We ran hybrid DFT (HSE06) on carbon at the oxygen position in wurtzite zinc(II) oxide (charge +1, spin 3/2, about C3v symmetry, nucleus: Zn with 3 O at 1.93 Å and 1 C at 2.17 Å, 2.17 Å from the atom with the most spin) (remark: this charge is never the stable one) and found that its quadrupole coupling eQVzz/h of ⁶⁷Zn is 36.0 MHz, its field-gradient asymmetry η is 0.00, its net spin on the atom (in its Voronoi cell) is 0.103 electrons, its net s spin on the atom (in its PAW sphere) is -0.001 electrons, its net p spin on the atom (in its PAW sphere) is 0.034 electrons and its net d spin on the atom (in its PAW sphere) is 0.049 electrons.